Computed values

## rhombohedral SrNiSe$_2$O$_8$ (R$\bar{3}$, #148)
r2SCAN+U results
shear modulus: 36 GPa
Young's modulus: 89 GPa

## marcasite-type cobalt ditelluride
r2SCAN+D4 results
shear modulus: 47 GPa
Young's modulus: 118 GPa

## hexagonal dinickel orthosilicate (P6$_3$mc, #186)
r2SCAN+U results
shear modulus: 91 GPa
Young's modulus: 235 GPa
experiment: Ni2SiO4 (olivine, Pnma): shear modulus 80.7 GPa (single crystal, 298 K, Hill average of single-crystal constants, Brillouin scattering)

## A15 W3Si (Pm-3n)
DFT (r2SCAN) results
shear modulus: 153 GPa
Young's modulus: 392 GPa

## Hf11N12 (R-3m)
DFT (r2SCAN) results
shear modulus: 167 GPa
Young's modulus: 412 GPa

## tetragonal CoSiO$_4$ (I$\bar{4}$, #82)
DFT (r2SCAN) results
shear modulus: 15 GPa
Young's modulus: 33 GPa

## monoclinic Ca$_5$P$_8$ (C2/m, #12)
DFT (r2SCAN) results
shear modulus: 42 GPa
Young's modulus: 100 GPa

## tetragonal FeMn$_3$ (P4/mmm, #123)
DFT (r2SCAN) results
shear modulus: 78 GPa
Young's modulus: 189 GPa

## LaCuO3 (C2/m)
r2SCAN+U results
shear modulus: 50 GPa
Young's modulus: 133 GPa

## tetragonal TlPd$_5$Co$_2$As$_2$ (I4/mmm, #139)
DFT (r2SCAN) results
shear modulus: 50 GPa
Young's modulus: 133 GPa

## Mn2NbAl (Fm-3m)
DFT-PBEsol results
shear modulus: 109 GPa
Young's modulus: 279 GPa

## Ni4SbAs3 (P-3m1)
DFT-PBEsol results
shear modulus: 48 GPa
Young's modulus: 130 GPa

## orthorhombic CuLuO$_3$ (P2$_1$2$_1$2, #18)
r2SCAN+U results
shear modulus: 71.5 GPa
Young's modulus: 187 GPa

## monoclinic Y$_2$CaS$_4$ (P2/m, #10)
r2SCAN+rVV10 results
shear modulus: 37 GPa
Young's modulus: 91 GPa

## tetragonal FeLi$_2$F$_4$ (I4/m, #87)
r2SCAN+U results
shear modulus: 8 GPa
Young's modulus: 18 GPa

## triclinic ReCrO$_4$ (P$\bar{1}$, #2)
r2SCAN+U results
shear modulus: 127 GPa
Young's modulus: 324 GPa